First-principles data

Compound & Symmetry & Method & Theoretical E$_{gap}$ [eV] \\
\hline
Ag5 Zr1 & Cmmm, No. 65 & HSE06 & 0.00 \\